Computed values

At the rev-vdW-DF2 level, pseudomorphic Rh on Ni(111) (remark: the same calculation in r2SCAN+rVV10 missed its lab check on wetting; the program warned about an electronic state) shows an energy cost per film atom of growing monolayer 1 from strain-free bulk metal (negative when wetting is favoured) of 0.40 eV, a ΔE per atom for adding monolayer 2 from unstrained bulk metal of 0.53 eV, a γ(1 ML/substrate) − γ(bare substrate), with μ_metal = E_bulk of 1.20 J/m^2, an adsorption energy per atom of the first monolayer, free-atom reference (positive = exothermic) of 5.71 eV and a subsurface burial energy of the first monolayer, per atom (negative if burial is favored) of 0.13 eV. According to RPBE, a fully strained (unrelaxed in-plane) epitaxial Au layer on Ir(100) (remark: the same calculation in r2SCAN+rVV10 missed its lab check on wetting) has an energy cost per film atom of growing monolayer 1 from strain-free bulk metal (negative when wetting is favoured) of -0.48 eV, a ΔE per atom for adding monolayer 2 from unstrained bulk metal of 0.02 eV, a ΔE per atom for adding monolayer 3 from unstrained bulk metal of 0.06 eV, a γ(1 ML/substrate) − γ(bare substrate), with μ_metal = E_bulk of -1.03 J/m^2, an adsorption energy per atom of the first monolayer, free-atom reference (positive = exothermic) of 2.94 eV and a subsurface burial energy of the first monolayer, per atom (negative if burial is favored) of 1.58 eV. According to rev-vdW-DF2, a fully strained (unrelaxed in-plane) epitaxial V layer on Au(100) (remark: the same calculation in r2SCAN+rVV10 missed its lab check on wetting) has an energy cost per film atom of growing monolayer 1 from strain-free bulk metal (negative when wetting is favoured) of 1.18 eV, a γ(1 ML/substrate) − γ(bare substrate), with μ_metal = E_bulk of 2.20 J/m^2 and a subsurface burial energy of the first monolayer, per atom (negative if burial is favored) of -1.18 eV. According to r2SCAN+rVV10, a fully strained (unrelaxed in-plane) epitaxial Ru layer on V(110) (remark: this method missed its lab check on wetting; the program warned about an electronic state; the slab's magnetism may be an artefact) has an energy cost per film atom of growing monolayer 1 from strain-free bulk metal (negative when wetting is favoured) of -0.34 eV, a γ(1 ML/substrate) − γ(bare substrate), with μ_metal = E_bulk of -0.86 J/m^2 and an adsorption energy per atom of the first monolayer, free-atom reference (positive = exothermic) of 7.01 eV. At the rev-vdW-DF2 level, pseudomorphic Ni on Nb(110) (remark: the same calculation in r2SCAN+rVV10 missed its lab check on wetting) shows an energy cost per film atom of growing monolayer 1 from strain-free bulk metal (negative when wetting is favoured) of -0.17 eV, a ΔE per atom for adding monolayer 2 from unstrained bulk metal of 0.64 eV, a ΔE per atom for adding monolayer 3 from unstrained bulk metal of 0.37 eV, a γ(1 ML/substrate) − γ(bare substrate), with μ_metal = E_bulk of -0.35 J/m^2 and a subsurface burial energy of the first monolayer, per atom (negative if burial is favored) of 0.34 eV. According to r2SCAN+rVV10, pseudomorphic nickel on a bare TiC (100) surface (remark: this method missed its lab check on wetting) has an energy cost per film atom of growing monolayer 1 from strain-free bulk metal (negative when wetting is favoured) of 0.98 eV, a ΔE per atom for adding monolayer 2 from unstrained bulk metal of -0.12 eV, a ΔE per atom for adding monolayer 3 from unstrained bulk metal of 0.15 eV, a γ(1 ML/substrate) − γ(bare substrate), with μ_metal = E_bulk of 1.68 J/m^2 and an adsorption energy per atom of the first monolayer, free-atom reference (positive = exothermic) of 3.87 eV. According to RPBE, pseudomorphic palladium on a bare TiN (100) surface (remark: the same calculation in r2SCAN+rVV10 missed its lab check on wetting; this method wrongly makes the bulk metal magnetic) has an energy cost per film atom of growing monolayer 1 from strain-free bulk metal (negative when wetting is favoured) of 0.62 eV, a ΔE per atom for adding monolayer 2 from unstrained bulk metal of -0.17 eV, a ΔE per atom for adding monolayer 3 from unstrained bulk metal of 0.11 eV and a γ(1 ML/substrate) − γ(bare substrate), with μ_metal = E_bulk of 1.11 J/m^2. According to DFT-PBEsol, a fully strained (unrelaxed in-plane) epitaxial Ag layer on Nb(100) (remark: the same calculation in r2SCAN+rVV10 missed its lab check on wetting) has an energy cost per film atom of growing monolayer 1 from strain-free bulk metal (negative when wetting is favoured) of -0.44 eV, a ΔE per atom for adding monolayer 2 from unstrained bulk metal of -0.14 eV, a ΔE per atom for adding monolayer 3 from unstrained bulk metal of 0.07 eV, a γ(1 ML/substrate) − γ(bare substrate), with μ_metal = E_bulk of -0.66 J/m^2, an adsorption energy per atom of the first monolayer, free-atom reference (positive = exothermic) of 3.53 eV and a subsurface burial energy of the first monolayer, per atom (negative if burial is favored) of 1.87 eV. At the RPBE level, a fully strained (unrelaxed in-plane) epitaxial Fe layer on Pd(100) (remark: the same calculation in r2SCAN+rVV10 missed its lab check on wetting; the program warned about an electronic state; the slab's magnetism may be an artefact) shows an energy cost per film atom of growing monolayer 1 from strain-free bulk metal (negative when wetting is favoured) of 0.30 eV, a γ(1 ML/substrate) − γ(bare substrate), with μ_metal = E_bulk of 0.61 J/m^2 and an adsorption energy per atom of the first monolayer, free-atom reference (positive = exothermic) of 3.97 eV. According to RPBE, a fully strained (unrelaxed in-plane) epitaxial Pd layer on Ru(0001) (remark: the same calculation in r2SCAN+rVV10 missed its lab check on wetting; this method wrongly makes the bulk metal magnetic) has an energy cost per film atom of growing monolayer 1 from strain-free bulk metal (negative when wetting is favoured) of -0.48 eV, a ΔE per atom for adding monolayer 2 from unstrained bulk metal of 0.04 eV, a ΔE per atom for adding monolayer 3 from unstrained bulk metal of 0.04 eV and a γ(1 ML/substrate) − γ(bare substrate), with μ_metal = E_bulk of -1.18 J/m^2. According to DFT-PBEsol, a fully strained (unrelaxed in-plane) epitaxial Rh layer on Pd(110) (remark: the same calculation in r2SCAN+rVV10 missed its lab check on wetting) has an energy cost per film atom of growing monolayer 1 from strain-free bulk metal (negative when wetting is favoured) of 0.67 eV, a ΔE per atom for adding monolayer 2 from unstrained bulk metal of 0.00 eV, a ΔE per atom for adding monolayer 3 from unstrained bulk metal of 0.03 eV, a γ(1 ML/substrate) − γ(bare substrate), with μ_metal = E_bulk of 1.01 J/m^2, an adsorption energy per atom of the first monolayer, free-atom reference (positive = exothermic) of 6.01 eV and a subsurface burial energy of the first monolayer, per atom (negative if burial is favored) of -0.36 eV. According to rev-vdW-DF2, a nickel film strained to the in-plane lattice constant of bare, tungsten-terminated WC(0001) (remark: the same calculation in r2SCAN+rVV10 missed its lab check on wetting) has an energy cost per film atom of growing monolayer 1 from strain-free bulk metal (negative when wetting is favoured) of -0.33 eV, a ΔE per atom for adding monolayer 2 from unstrained bulk metal of 0.48 eV, a ΔE per atom for adding monolayer 3 from unstrained bulk metal of 0.43 eV and a γ(1 ML/substrate) − γ(bare substrate), with μ_metal = E_bulk of -0.71 J/m^2. According to rev-vdW-DF2, a fully strained (unrelaxed in-plane) epitaxial Au layer on Mg(0001) (remark: the same calculation in r2SCAN+rVV10 missed its lab check on wetting) has an energy cost per film atom of growing monolayer 1 from strain-free bulk metal (negative when wetting is favoured) of -0.25 eV, a ΔE per atom for adding monolayer 2 from unstrained bulk metal of 0.22 eV, a ΔE per atom for adding monolayer 3 from unstrained bulk metal of 0.12 eV, a γ(1 ML/substrate) − γ(bare substrate), with μ_metal = E_bulk of -0.46 J/m^2, an adsorption energy per atom of the first monolayer, free-atom reference (positive = exothermic) of 3.62 eV and a subsurface burial energy of the first monolayer, per atom (negative if burial is favored) of -0.52 eV. At the DFT-PBEsol level, a fully strained (unrelaxed in-plane) epitaxial Rh layer on Mo(110) (remark: the same calculation in r2SCAN+rVV10 missed its lab check on wetting) shows an energy cost per film atom of growing monolayer 1 from strain-free bulk metal (negative when wetting is favoured) of -0.57 eV, a ΔE per atom for adding monolayer 2 from unstrained bulk metal of 0.51 eV, a ΔE per atom for adding monolayer 3 from unstrained bulk metal of 0.19 eV, a γ(1 ML/substrate) − γ(bare substrate), with μ_metal = E_bulk of -1.31 J/m^2, an adsorption energy per atom of the first monolayer, free-atom reference (positive = exothermic) of 7.24 eV and a subsurface burial energy of the first monolayer, per atom (negative if burial is favored) of 0.61 eV. At the r2SCAN+rVV10 level, a pseudomorphically strained Mg thin film on an adsorbate-free cubic TaN(100) substrate (remark: this method missed its lab check on wetting; depends on the slab's thickness, as the crystal is unstable; a soft, vacancy-free slab, unlike the real crystal; the slab's layers can slide, which moves energies by 0.2 eV) shows an energy cost per film atom of growing monolayer 1 from strain-free bulk metal (negative when wetting is favoured) of -0.22 eV, a ΔE per atom for adding monolayer 2 from unstrained bulk metal of 0.01 eV, a γ(1 ML/substrate) − γ(bare substrate), with μ_metal = E_bulk of -0.37 J/m^2 and an adsorption energy per atom of the first monolayer, free-atom reference (positive = exothermic) of 2.04 eV. According to DFT-PBEsol, a fully strained (unrelaxed in-plane) epitaxial Hf layer on Ti(0001) (remark: the same calculation in r2SCAN+rVV10 missed its lab check on wetting; the slab's magnetism may be an artefact) has an energy cost per film atom of growing monolayer 1 from strain-free bulk metal (negative when wetting is favoured) of 0.14 eV, a ΔE per atom for adding monolayer 2 from unstrained bulk metal of 0.26 eV, a ΔE per atom for adding monolayer 3 from unstrained bulk metal of 0.19 eV, a γ(1 ML/substrate) − γ(bare substrate), with μ_metal = E_bulk of 0.30 J/m^2, an adsorption energy per atom of the first monolayer, free-atom reference (positive = exothermic) of 6.92 eV and a subsurface burial energy of the first monolayer, per atom (negative if burial is favored) of 0.16 eV. At the r2SCAN+rVV10 level, a fully strained (unrelaxed in-plane) epitaxial Cu layer on Co(0001) (remark: this method missed its lab check on wetting) shows an energy cost per film atom of growing monolayer 1 from strain-free bulk metal (negative when wetting is favoured) of -0.08 eV, a ΔE per atom for adding monolayer 2 from unstrained bulk metal of -0.02 eV, a ΔE per atom for adding monolayer 3 from unstrained bulk metal of 0.01 eV, a γ(1 ML/substrate) − γ(bare substrate), with μ_metal = E_bulk of -0.24 J/m^2, an adsorption energy per atom of the first monolayer, free-atom reference (positive = exothermic) of 4.21 eV and a subsurface burial energy of the first monolayer, per atom (negative if burial is favored) of 0.42 eV. At the rev-vdW-DF2 level, a fully strained (unrelaxed in-plane) epitaxial Ta layer on Rh(100) (remark: the same calculation in r2SCAN+rVV10 missed its lab check on wetting) shows an energy cost per film atom of growing monolayer 1 from strain-free bulk metal (negative when wetting is favoured) of -0.07 eV, a ΔE per atom for adding monolayer 2 from unstrained bulk metal of -0.13 eV, a ΔE per atom for adding monolayer 3 from unstrained bulk metal of 0.27 eV, a γ(1 ML/substrate) − γ(bare substrate), with μ_metal = E_bulk of -0.15 J/m^2, an adsorption energy per atom of the first monolayer, free-atom reference (positive = exothermic) of 8.33 eV and a subsurface burial energy of the first monolayer, per atom (negative if burial is favored) of -1.08 eV. At the RPBE level, pseudomorphic Fe on Cu(100) (remark: the same calculation in r2SCAN+rVV10 missed its lab check on wetting) shows an energy cost per film atom of growing monolayer 1 from strain-free bulk metal (negative when wetting is favoured) of 0.61 eV, a ΔE per atom for adding monolayer 2 from unstrained bulk metal of 0.00 eV, a ΔE per atom for adding monolayer 3 from unstrained bulk metal of 0.13 eV, a γ(1 ML/substrate) − γ(bare substrate), with μ_metal = E_bulk of 1.45 J/m^2, an adsorption energy per atom of the first monolayer, free-atom reference (positive = exothermic) of 3.66 eV and a subsurface burial energy of the first monolayer, per atom (negative if burial is favored) of -0.30 eV. According to r2SCAN+rVV10, a fully strained (unrelaxed in-plane) epitaxial Cu layer on Nb(110) (remark: this method missed its lab check on wetting) has an energy cost per film atom of growing monolayer 1 from strain-free bulk metal (negative when wetting is favoured) of -0.02 eV, a ΔE per atom for adding monolayer 2 from unstrained bulk metal of 0.23 eV, a ΔE per atom for adding monolayer 3 from unstrained bulk metal of 0.40 eV, a γ(1 ML/substrate) − γ(bare substrate), with μ_metal = E_bulk of -0.04 J/m^2, an adsorption energy per atom of the first monolayer, free-atom reference (positive = exothermic) of 4.15 eV and a subsurface burial energy of the first monolayer, per atom (negative if burial is favored) of 0.76 eV. According to RPBE, a fully strained (unrelaxed in-plane) epitaxial Ru layer on Au(111) (remark: the same calculation in r2SCAN+rVV10 missed its lab check on wetting) has an energy cost per film atom of growing monolayer 1 from strain-free bulk metal (negative when wetting is favoured) of 1.77 eV, a ΔE per atom for adding monolayer 2 from unstrained bulk metal of -0.15 eV, a ΔE per atom for adding monolayer 3 from unstrained bulk metal of 0.26 eV, a γ(1 ML/substrate) − γ(bare substrate), with μ_metal = E_bulk of 3.71 J/m^2, an adsorption energy per atom of the first monolayer, free-atom reference (positive = exothermic) of 4.21 eV and a subsurface burial energy of the first monolayer, per atom (negative if burial is favored) of -0.63 eV. At the DFT-PBEsol level, a fully strained (unrelaxed in-plane) epitaxial Pd layer on Re(0001) (remark: the same calculation in r2SCAN+rVV10 missed its lab check on wetting) shows an energy cost per film atom of growing monolayer 1 from strain-free bulk metal (negative when wetting is favoured) of -0.62 eV, a ΔE per atom for adding monolayer 2 from unstrained bulk metal of -0.13 eV, a ΔE per atom for adding monolayer 3 from unstrained bulk metal of 0.11 eV, a γ(1 ML/substrate) − γ(bare substrate), with μ_metal = E_bulk of -1.52 J/m^2, an adsorption energy per atom of the first monolayer, free-atom reference (positive = exothermic) of 5.07 eV and a subsurface burial energy of the first monolayer, per atom (negative if burial is favored) of 1.07 eV. At the RPBE level, a fully strained (unrelaxed in-plane) epitaxial Re layer on Mo(100) (remark: the same calculation in r2SCAN+rVV10 missed its lab check on wetting) shows an energy cost per film atom of growing monolayer 1 from strain-free bulk metal (negative when wetting is favoured) of 0.10 eV, a ΔE per atom for adding monolayer 2 from unstrained bulk metal of 0.22 eV, a ΔE per atom for adding monolayer 3 from unstrained bulk metal of 0.30 eV, a γ(1 ML/substrate) − γ(bare substrate), with μ_metal = E_bulk of 0.16 J/m^2, an adsorption energy per atom of the first monolayer, free-atom reference (positive = exothermic) of 6.95 eV and a subsurface burial energy of the first monolayer, per atom (negative if burial is favored) of -0.11 eV. At the RPBE level, pseudomorphic zirconium on a bare TiC (100) surface (remark: the same calculation in r2SCAN+rVV10 missed its lab check on wetting) shows an energy cost per film atom of growing monolayer 1 from strain-free bulk metal (negative when wetting is favoured) of 0.00 eV, a ΔE per atom for adding monolayer 2 from unstrained bulk metal of -0.04 eV, a ΔE per atom for adding monolayer 3 from unstrained bulk metal of 0.09 eV, a γ(1 ML/substrate) − γ(bare substrate), with μ_metal = E_bulk of -0.01 J/m^2 and an adsorption energy per atom of the first monolayer, free-atom reference (positive = exothermic) of 5.66 eV.